DFT results

| Crystal | Space group | System | Functional | Result |
|---|---|---|---|---|
| Mg4Ir7As6 | Im-3m | - | r²SCAN | rigidity modulus 71.4 GPa; elastic modulus 188 GPa; ν 0.32; calculated density 11.8 g/cm^3; bulk modulus 173 GPa; universal anisotropic index 0.01 |
| Mn<sub>5</sub>Si | No. 123 | - | r²SCAN | real part of the relative permittivity at 633 nm 4.0; ε<sub>2</sub> at 633 nm 18 |
| Ba<sub>2</sub>Bi<sub>2</sub>CuMgF<sub>14</sub> | No. 15 | - | r2SCAN+U | total magnetic moment per atom 0.05 μ_B/atom |
| SbBO<sub>3</sub> | No. 14 | - | r2SCAN+rVV10 | bulk modulus 37 GPa |
| Cs<sub>2</sub>Ag<sub>2</sub>TiSe<sub>4</sub> | No. 21 | - | r2SCAN with spin–orbit coupling | SOC-corrected r2SCAN band gap 1.58 eV |
| Rb5PuO6 | C2/m | - | r2SCAN+U | formation energy from the elements -2.04 eV per atom |
| RhPt4Cu3 | I4/mmm | - | r²SCAN | reflectivity (450 nm) 67 %; reflectivity (550 nm) 71 %; reflectivity (633 nm) 73 %; reflectivity (650 nm) 73 % |
| CdSnSb2 | I-42d | - | r2SCAN+rVV10 | Cd 4d contribution to N(E<sub>F</sub>) in states per eV per Cd atom 0.00; Sn 5s contribution to N(E<sub>F</sub>) in states per eV per Sn atom 0.00; Sn 5p contribution to N(E<sub>F</sub>) in states per eV per Sn atom 0.00; Sb 5s contribution to N(E<sub>F</sub>) in states per eV per Sb atom 0.00; Sb 5p contribution to N(E<sub>F</sub>) in states per eV per Sb atom 0.002 |
| Zr<sub>4</sub>In<sub>3</sub> | No. 191 | - | r²SCAN | ε″ (interband, 3 eV) 13; ε″ (interband, 5 eV) 13 |
| RbMgTiF<sub>6</sub> | No. 74 | - | HSE | computed band gap 3.27 eV |
| Y<sub>2</sub>IrPd<sub>3</sub>Ge<sub>4</sub> | No. 115 | iridium-193 Mössbauer spectra | r²SCAN | δ<sub>IS</sub> (Ir, rel. to Ir metal) -0.46 mm/s |
| Au<sub>6</sub>Zn<sub>7</sub> | No. 166 | - | r²SCAN | DOS at the Fermi level 0.24 per eV per atom |